Simulation summary

Within r2SCAN+rVV10//rev-vdW-DF2, the reaction Rh(CH2CHCHCH2)(Cp)* → Rh(Cp)* + CH2CHCHCH2* on Rh(111) precovered with 7.6 CO per nm² (1.57 nm² cell) (remark: the same calculation in rev-vdW-DF2 missed its lab check on clean surfaces' barriers; an adsorbate's ring lies on the surface, and has nearly left its metal; a lower path may have been missed; DFT didn't follow the whole path; the slab's lower magnetic state isn't used) is found to have an energy barrier for the surface reaction from the adsorbed initial state of 1.12 eV.
Within optB88-vdW//rev-vdW-DF2, Ni(CH2CHCH)* dissociation to Ni* + CH2CHCH* on the Al/Ni-terminated (110) surface of NiAl with a precoverage of 6.4 Al(CH3) per nm² (0.94 nm² cell) (remark: the same calculation in rev-vdW-DF2 missed its lab check on clean surfaces' barriers; the layer rearranges into a higher form than its reference, and a lower one may exist; an adsorbed state may be short-lived) is found to have an energy barrier for the surface reaction from the adsorbed initial state of 0.49 eV and a reverse reaction barrier with respect to separately adsorbed products of 0.49 eV.
Within optB88-vdW//rev-vdW-DF2, the reaction CH3CHC* → CH2CHC* + H* on Ir(100) (remark: the same calculation in rev-vdW-DF2 missed its lab check) is found to have an energy barrier for the surface reaction from the adsorbed initial state of 0.71 eV.
Within r2SCAN+rVV10//rev-vdW-DF2, the reaction CH2NH* → CHNH* + H* on Al/Cu-terminated η2-CuAl(001) (axes b < c < a) (remark: the same calculation in rev-vdW-DF2 missed its lab check) is found to have an energy barrier for the surface reaction from the adsorbed initial state of 0.71 eV and an apparent activation barrier, referenced to the gas-phase reactant of -1.49 eV.
Within r2SCAN+rVV10//rev-vdW-DF2, the decomposition of surface-bound CH3CH2OH to surface-bound CH3CHOH and H on Ru(0001) with 4.9 coadsorbed C2H5 per nm² (1.02 nm² cell) (remark: the same calculation in rev-vdW-DF2 missed its lab check on clean surfaces' barriers; the layer has a lower arrangement that the search missed; the barrier may be too high, as the path starts above the reactants' lowest state; the search may have missed a lower arrangement of the layer) is found to have an energy barrier for the surface reaction from the adsorbed initial state of 1.13 eV, a reverse reaction barrier with respect to separately adsorbed products of 0.98 eV, an apparent activation barrier, referenced to the gas-phase reactant of 0.33 eV and a difference in gas-referenced transition-state energy between the covered and clean surfaces (covered − clean) of 0.72 eV.
the reaction chd* → cyclo[CH2CHCHCHCHCH]* + H* on Mo(110) precovered with 2.9 (CH3)3CN per nm² (1.75 nm² cell, chd: 1,3-cyclohexadiene) was studied in RPBE//rev-vdW-DF2 (remark: the reactant is unbound in this method, so this means little), where its energy barrier for the surface reaction from the adsorbed initial state equals 0.37 eV.
the reaction SiH2I2* → SiH2I* + I* on Co/Si-terminated CoSi2(110) was studied in optB88-vdW//rev-vdW-DF2 (remark: the same calculation in rev-vdW-DF2 missed its lab check; it probably has a faster way to split), where its energy barrier for the surface reaction from the adsorbed initial state equals 0.29 eV and its apparent activation barrier, referenced to the gas-phase reactant equals -0.73 eV.
Within r2SCAN+rVV10//rev-vdW-DF2, the reaction Al(CH3)3* → Al(CH3)2* + CH3* on Al/Ru-terminated RuAl(110) (remark: the same calculation in rev-vdW-DF2 missed its lab check; the slab's lower magnetic state isn't used; further bonds break past the saddle) is found to have an energy barrier for the surface reaction from the adsorbed initial state of 0.11 eV and an apparent activation barrier, referenced to the gas-phase reactant of -2.05 eV.